One NH3 molecule in C96H54 model of a-C:H at 36 at% H (at the bottleneck in one periodic cell, closest contact 1.65 Å between H of the gas and H of the glass, opening centred 1.77 Å from the nearest atom of the undisturbed structure) was studied in rev-vdW-DF2 on r²SCAN+rVV10 geometries (remark: not checked against measurements; the glass is a bond-switching model; for the intact gas, which may also react with the glass), where its gas permeation barrier, taken as the maximum insertion energy along the easiest path through the glass with respect to the free gas equals 1.33 eV and its diffusion barrier (highest point on the lowest-barrier path through the glass, relative to the lowest-energy site) equals 1.79 eV.
Within HSE06 on r²SCAN geometries, an O atom (bonded to 1 In, 1 Ga and 1 Zn; 3.27 Å from the defect) at interstitial H (charge -1; as H on metal; nearest metals Ga at 1.6 Å, In at 2.1 Å, Ga at 2.9 Å, Ga at 3.3 Å and Ga at 3.7 Å) in non-crystalline In–Ga–Zn oxide with [In]:[Ga]:[Zn] = 2:1:1 (remark: such values missed their lab check; a learned potential made the glass; usually not the lowest form at this charge; includes a lasting rearrangement of the glass) is found to have a ¹⁷O quadrupolar coupling constant C_Q of 6.18 MHz.